First-principles data

| crystal | theory | remark | activation energy Ea (reference: reactants adsorbed separately) [eV] |
|---|---|---|---|
| the reaction Mo(C6H6)(CO)3* + O* → Mo(CO)3* + cyclo[CH(O)CHCHCHCHCH]* on Mo(110) | rev-vdW-DF2 | this method missed its lab check; only an estimate, as no saddle converged | 3.38 |
| elementary step cyclo[C(CHCH2)CHCHCHCHCH]* + O* -> cyclo[C(CHCH)CHCHCHCHCH]* + OH* on the Ru(10-15) surface | RPBE//rev-vdW-DF2 | - | 1.87 |